Formula	Symmetry	Functional	Volume per atom [A^3/atom]
In3AlSe3S	#1	rev-vdW-DF2	27.8
TaW2B4	#71	PET-OMAD-S (machine-learned potential)	9.8
FeCoNi3	#107	DFT (PBEsol)	10.5
Sr2Ag2ZrSe2S3	#12	HSE06 hybrid DFT	23.8
Sc4Ni4GaSi3	P2/m	HSE06 hybrid DFT	14.3
chalcopyrite ZnGeSb2	-	vdW-DF3-opt2	28.6
ordered W1.5Mo1.5Pt	#115	DFT (PBEsol)	15.2
Ca2AgAu3Si2S8	#3	PET-OMAD-S (machine-learned potential)	21.7
CoBiS2	C2/m	DFT (PBEsol)	19.2
Nb3Ru	#63	SevenNet-0 (machine-learned potential)	17.2
La2Sc2Bi2P	#139	r2SCAN meta-GGA	28.8
K2PbSnAs2	#156	DFT (PBEsol)	31.6
Hf4AuZnN2	P-6m2	r2SCAN meta-GGA	15.7
Rh3Co7	Amm2	DFT (PBEsol)	11.5
Ti3Si2	#127	PET-OMAD-S (machine-learned potential)	14.8
FePt4Pd4	#139	SevenNet-0 (machine-learned potential)	15.1